Simulation summary

1. tetragonal ordered SnTe₀.₅S₀.₅ (space group P4/mmm, no. 123): PBE (remark: doubtful: it includes the strain energy of another functional's geometry) mixing enthalpy with respect to Fm3̄m SnTe and Fm3̄m SnS 81.54 meV/atom